DFT results

- Y₃Al₃Cr₂O₁₂ (space group Ia3̄d): r2SCAN+U avg. Bader vol. (Y) 11.8 Å³, avg. Bader vol. (Al) 3.6 Å³, avg. Bader vol. (Cr) 7.7 Å³, avg. Bader vol. (O) 13.5 Å³
- Sn₄As₂P (space group I4̄2m): r2SCAN+rVV10 avg. Bader vol. (Sn) 26.1 Å³, avg. Bader vol. (As) 30.1 Å³, avg. Bader vol. (P) 28.4 Å³
- Rb₃K₂InCl₆ (space group C2/m): r2SCAN+rVV10 avg. Bader vol. (Rb) 28.4 Å³, avg. Bader vol. (K) 21.7 Å³, avg. Bader vol. (In) 31.9 Å³, avg. Bader vol. (Cl) 38.5 Å³
- NaFe₂(SO₃)₂(OH)·H₂O (space group P1̄): r2SCAN+U+rVV10 avg. Bader vol. (Na) 9.1 Å³, avg. Bader vol. (Fe) 9.7 Å³, avg. Bader vol. (H) 1.8 Å³, avg. Bader vol. (S) 14.0 Å³, avg. Bader vol. (O) 14.7 Å³
- Na₃Ni₂ScO₆ (space group C2/m): r2SCAN+U avg. Bader vol. (Na) 7.6 Å³, avg. Bader vol. (Ni) 8.0 Å³, avg. Bader vol. (Sc) 8.2 Å³, avg. Bader vol. (O) 13.1 Å³
- BaCa₂(PO₄)₂ (space group R3̄): DFT (r2SCAN) avg. Bader vol. (Ba) 21.4 Å³, avg. Bader vol. (Ca) 12.0 Å³, avg. Bader vol. (P) 2.8 Å³, avg. Bader vol. (O) 14.0 Å³
- LaZr2Si4 (space group Immm): DFT (r2SCAN) avg. Bader vol. (La) 20.4 Å³, avg. Bader vol. (Zr) 15.9 Å³, avg. Bader vol. (Si) 20.6 Å³
- Ca₃AlP₃ (space group Pnma): DFT (r2SCAN) avg. Bader vol. (Ca) 14.1 Å³, avg. Bader vol. (Al) 6.8 Å³, avg. Bader vol. (P) 36.8 Å³
- Sc₆Mn₂Zn (space group Immm): DFT (r2SCAN) avg. Bader vol. (Sc) 15.7 Å³, avg. Bader vol. (Mn) 30.0 Å³, avg. Bader vol. (Zn) 34.5 Å³
- MgCu₂Zn₆ (space group Immm): DFT (r2SCAN) avg. Bader vol. (Mg) 5.9 Å³, avg. Bader vol. (Cu) 13.7 Å³, avg. Bader vol. (Zn) 16.0 Å³
- CsLa₂CuTeS₃ (space group Cmcm): r2SCAN+rVV10 avg. Bader vol. (Cs) 36.9 Å³, avg. Bader vol. (La) 21.7 Å³, avg. Bader vol. (Cu) 14.9 Å³, avg. Bader vol. (Te) 48.8 Å³, avg. Bader vol. (S) 30.4 Å³
- Rb2Al2Si3S10 (space group Fdd2): r2SCAN+rVV10 avg. Bader vol. (Rb) 29.5 Å³, avg. Bader vol. (Al) 5.3 Å³, avg. Bader vol. (Si) 5.8 Å³, avg. Bader vol. (S) 33.7 Å³